DFT results

crystal & system & method & remark & adsorption energy penalty vs. the clean surface (positive = weaker binding) [eV] \\
\hline
MoHCp(CO)3 adsorbed on Mo(110) precovered with 9.1 CO per nm² & 1.75 nm² cell & optB88-vdW//rev-vdW-DF2 & the same calculation in rev-vdW-DF2 missed its lab check on clean surfaces; an adsorbed state may be short-lived; it may split as it lands & 1.25 \\